When monoclinic HfO2 is calculated with DFT-r2SCAN, the average QTAIM charge of Hf is 2.73 e and the average QTAIM charge of O is -1.37 e.
When monoclinic InAgRhLa2 (space group #11) is calculated with DFT-r2SCAN, the average QTAIM charge of La is 1.35 e, the average QTAIM charge of Rh is -1.34 e, the average QTAIM charge of Ag is -1.11 e and the average QTAIM charge of In is -0.24 e.
When tetragonal TaZrCrO6 (space group #102) is calculated with r2SCAN+U, the average QTAIM charge of Cr is 1.93 e, the average QTAIM charge of Zr is 2.71 e, the average QTAIM charge of Ta is 3.05 e and the average QTAIM charge of O is -1.28 e.
When hexagonal NiLa2As2 (space group #194) is calculated with DFT-r2SCAN, the average QTAIM charge of La is 1.62 e, the average QTAIM charge of Ni is -0.35 e and the average QTAIM charge of As is -1.44 e.
When monoclinic Ba3Sb2S7 (space group #15) is calculated with r2SCAN+rVV10, the average QTAIM charge of Ba is 1.50 e, the average QTAIM charge of Sb is 1.14 e and the average QTAIM charge of S is -0.97 e.
When monoclinic GaFe2LaCa2O8 (space group #6) is calculated with r2SCAN+U, the average QTAIM charge of Ca is 1.59 e, the average QTAIM charge of La is 2.15 e, the average QTAIM charge of Fe is 1.83 e, the average QTAIM charge of Ga is 1.98 e and the average QTAIM charge of O is -1.37 e.
We ran DFT-r2SCAN on Li2RuF6 (space group P42/mnm) and found that its average QTAIM charge of Li is 0.92 e, its average QTAIM charge of Ru is 2.22 e and its average QTAIM charge of F is -0.68 e.
We ran DFT-r2SCAN on tetragonal ZrHf2 (space group #139) and found that its average QTAIM charge of Hf is -0.10 e and its average QTAIM charge of Zr is 0.27 e.
When La2CoGaC (space group P4/mmm) is calculated with DFT-r2SCAN, the average QTAIM charge of La is 1.41 e, the average QTAIM charge of Co is -0.07 e, the average QTAIM charge of Ga is -1.22 e and the average QTAIM charge of C is -1.53 e.
When Sr2YCoO6 (space group I4/mmm) is calculated with r2SCAN+U, the average QTAIM charge of Sr is 1.63 e, the average QTAIM charge of Y is 2.15 e, the average QTAIM charge of Co is 1.85 e and the average QTAIM charge of O is -1.21 e.
When cubic Cs3N4H12F3 (space group #220) is calculated with DFT-r2SCAN, the average QTAIM charge of Cs is 0.89 e, the average QTAIM charge of N is -1.27 e, the average QTAIM charge of H is 0.41 e and the average QTAIM charge of F is -0.86 e.
We ran r2SCAN+rVV10 on monoclinic NdTlSiS4 (space group #11) and found that its average QTAIM charge of Tl is 0.70 e, its average QTAIM charge of Nd is 1.98 e, its average QTAIM charge of Si is 2.70 e and its average QTAIM charge of S is -1.35 e.